Calculations on the reaction Mo((CH3)3CN)2(CH3NCH2)(N(CH3)2)* → Mo((CH3)3CN)2(N(CH3)2)* + CH3NCH2* on Mo(111) with optB88-vdW//rev-vdW-DF2 (remark: this method puts whole depositions too far uphill) yield a reaction energy (each species adsorbed separately) of -1.33 eV. Calculations on CH2(ads) → CH(ads) + H(ads) on the Ru(0001) surface with r²SCAN+rVV10//rev-vdW-DF2 (remark: not checked against measurements) yield a reaction energy (each species adsorbed separately) of -0.65 eV.